Relaxed structures from a DFT study of a free-standing 1.07 nm thick (001) film of TiSi2 (Fddd); with a the shortest axis and c the longest, 5 atomic layers, with 5.1 Cl atoms/nm² adsorbed in an ordered layer on the top face

They can include metastable forms, forms that only their symmetry keeps from distorting, and reference structures, such as a clean host or a free molecule. Many lattices were held, and may come from another functional.

A film (1 Cl, 10 Si and 5 Ti atoms), relaxed in PBEsol:
16
Lattice="4.7607 0 0 -2.3597 4.1347 0 0 0 23.5" pbc="T T F"
Ti -1.087 2.038 7.436
Si 1.312 0.572 7.461
Si 1.277 3.502 7.462
Si 3.691 0.651 9.585
Ti 1.29 2.038 9.556
Si -1.11 3.426 9.584
Si 0.074 1.376 11.71
Si 2.503 2.708 11.709
Ti 0.108 4.11 11.717
Si 2.483 1.37 13.842
Si 0.089 2.719 13.844
Ti -2.276 4.11 13.854
Si 1.375 0.743 15.915
Si 1.159 3.409 15.92
Ti -1.105 2.058 16.127
Cl -1.145 2.126 18.351

A film (1 Cl, 10 Si and 5 Ti atoms), relaxed in r2SCAN:
16
Lattice="4.7607 0 0 -2.3597 4.1347 0 0 0 23.5" pbc="T T F"
Si 1.287 0.478 7.418
Ti 3.645 1.953 7.385
Si 1.243 3.428 7.418
Si 3.679 0.558 9.545
Ti 1.265 1.953 9.514
Si -1.148 3.348 9.545
Si 0.041 1.293 11.675
Si 2.49 2.612 11.675
Ti 0.085 4.02 11.685
Si 2.46 1.284 13.816
Si 0.07 2.621 13.816
Ti 2.466 4.02 13.829
Si 1.389 0.626 15.886
Si 1.142 3.28 15.886
Ti 3.645 1.953 16.127
Cl 3.645 1.953 18.369
